DFT results

At the DFT (PBEsol) level, monoclinic O4RuZn in P2/c, monoclinic shows an average DOS within approximately ±0.4 eV of the Fermi level of 0.632 states/eV per atom.